With r2SCAN+rVV10, we obtain for melt-quenched amorphous (La0.9Al0.1)2O3 (remark: a learned potential made the glass; this method failed its lab check; its conductivities tend to be low) a κ_AF(300 K) of 0.711 W/(m·K) and a heat diffusivity at 300 K of 0.344 mm²/s.

With r2SCAN+rVV10, we obtain for melt-quenched amorphous Zn28.4In9.8Zr6.2O55.6 (remark: a learned potential made the glass; this method failed its lab check; its conductivities tend to be low) a κ_AF(300 K) of 0.850 W/(m·K) and a heat diffusivity at 300 K of 0.318 mm²/s.

With r2SCAN+rVV10, we obtain for melt-quenched amorphous Zr31.8La7O35.5N25.7 (remark: a learned potential made the glass; this method failed its lab check; its conductivities tend to be low) a κ_AF(300 K) of 0.902 W/(m·K) and a heat diffusivity at 300 K of 0.390 mm²/s.

Calculations on melt-quenched amorphous Si23.1Ca20.5O35.5N20.9 with r2SCAN+rVV10 (remark: a learned potential made the glass; this method failed its lab check; its conductivities tend to be low) yield a κ_AF(300 K) of 0.922 W/(m·K) and a heat diffusivity at 300 K of 0.438 mm²/s.

Calculations on melt-quenched amorphous Si27.3Y7.7La3.5O41.8N19.7 with r2SCAN+rVV10 (remark: a learned potential made the glass; this method failed its lab check; its conductivities tend to be low) yield a κ_AF(300 K) of 0.786 W/(m·K) and a heat diffusivity at 300 K of 0.392 mm²/s.

With r2SCAN+rVV10, we obtain for amorphous Zr50Bi39Nb11 oxide (remark: a learned potential made the glass; this method failed its lab check; its conductivities tend to be low) a κ_AF(300 K) of 0.718 W/(m·K) and a heat diffusivity at 300 K of 0.316 mm²/s.

With r2SCAN+rVV10, we obtain for melt-quenched amorphous Sn18.5Ga17.8O63.7 (remark: a learned potential made the glass; this method failed its lab check; its conductivities tend to be low) a κ_AF(300 K) of 0.855 W/(m·K) and a heat diffusivity at 300 K of 0.337 mm²/s.

Calculations on amorphous Sb46S54 with r2SCAN+rVV10 (remark: a learned potential made the glass; this method failed its lab check; its conductivities tend to be low) yield a κ_AF(300 K) of 0.190 W/(m·K) and a heat diffusivity at 300 K of 0.140 mm²/s.